First-principles data

[r2SCAN+rVV10] clean Cu(111), reaction Ta(NMe2)5 → Ta(NMe2)4* + NMe2* (Ta(NMe2)5 = pentakis(dimethylamido)tantalum) at a full inhibitor layer of butanethiol (bound by BuSH → C4H9S* + ½ H2; 6.1 per nm²), less one molecule per cell,, 1.48 nm² cell (remark: a surface atom is drawn up, over an unknown barrier; an unconfirmed saddle): reacting Ta-N distance at the transition state = 2.86 Å, reacting Ta-Cu distance at the transition state = 2.52 Å, reacting N-Cu distance at the transition state = 1.84 Å
[r2SCAN+rVV10] clean Ru(0001), reaction Ta(NMe2)5 → Ta(NMe2)4* + NMe2* (Ta(NMe2)5 = pentakis(dimethylamido)tantalum) at a full inhibitor layer of (dimethylamino)trimethylsilane (bound by SiMe3(NMe2) → SiC5H14N* + ½ H2; 1.9 per nm²), less one molecule per cell,, 1.57 nm² cell (remark: an unconfirmed saddle): reacting Ta-N distance at the transition state = 2.69 Å, reacting Ta-Ru distance at the transition state = 3.16 Å, reacting N-Ru distance at the transition state = 2.17 Å